Simulation summary

formula & space group & case & functional & remark & result \\
\hline
Sr2Bi2O5 (strontium bismuth oxide) & P21/m & O vacancy, site 4f at 0.17 0.51 0.41 & r2SCAN with HSE06 band edges & further charges may be stable & unpaired electrons (charge +2) 0.00; unpaired electrons (charge +1) 1; unpaired electrons (charge 0) 0.00 \\
CsSmSiS4 & P212121 & N on the S site, site 4a at 0.11 0.25 0.85 & r2SCAN+rVV10 with HSE06 band edges & - & unpaired electrons (charge +1) 0.00; unpaired electrons (charge 0) 1; unpaired electrons (charge -1) 0.00 \\
spurrite (Ca5Si2O8(CO3)) & - & Ca interstitial & r2SCAN with HSE06 band edges & further charges may be stable & unpaired electrons (charge +2) 0.00; unpaired electrons (charge +1) 1; unpaired electrons (charge 0) 0.00 \\
Be2GeSiAs4 & I-4 & As vacancy & r2SCAN with HSE06 band edges & - & unpaired electrons (charge +1) 0.00; unpaired electrons (charge 0) 1; unpaired electrons (charge -1) 0.00 \\